With HSE06 ΔSCF on r2SCAN+rVV10 geometries, we obtain for a Mo atom (in ClMoO2; bonded to 2 O and Cl, and to Si of the surface) of the adsorbed product of the step MoO2Cl2 → MoO2Cl* + Cl* on bare Si(100), with buckled dimers (p(2×2)) (coverage 0.85 per nm²) (remark: not checked against measurements; the product may have lower forms; less sure, as electrons probably drifted into a level that the hole pulls down; about the mean of a spin-split line; less sure for a transition metal in a compound) a Mo 3d5/2 XPS chemical shift vs. Mo bonded to 2 O and 2 Cl in MoO$_2$Cl$_2$ vapor of -5.21 eV.
With DD-RSH-CAM, we obtain for $\mathrm{Ir_{Si}}$ in quartz (SiO$_2$) [P3$_2$21, #154] a zero-phonon energy for hole capture at a centre of charge -1 of 6.04 eV, a Franck–Condon shift for hole capture at charge -1 of 1.05 eV, an average phonon energy ⟨ħω⟩ for hole trapping at a defect of charge -1 of 115 meV, a lower limit on the Huang–Rhys factor for hole capture by a center of charge -1 of 9.1, a classical NMP hole-capture barrier (initial charge state -1) of 5.94 eV and a vertical emission energy for radiative hole capture by the -1 state of 4.99 eV.
With r2SCAN+rVV10//rev-vdW-DF2, we obtain for the dissociation step *CHCO → *CH + *CO on the (111) facet of Mo (remark: not checked against measurements) a ΔE$_r$ (each adsorbed species calculated separately) of 0.32 eV.
With HSE06, we obtain for monoclinic (P21/c) HfO2 with N on 1.56% of the anion sites and F on 1.56% of the anion sites (variable-cell relaxation to zero stress, Hf$_{32}$O$_{62}$NF supercell) (remark: not checked against measurements) an average ion-clamped dielectric constant ε$_∞$ of 4.28.